DFT results

## Bi2ScSbTe6 [Pm], ultrathin sheet, 2L
HSE06+D3 results
nearest-neighbor distance averaged over all atoms: 2.950 Å
thickness between the outermost atoms: 17.84 Å
average layer spacing d_avg: 10.48 Å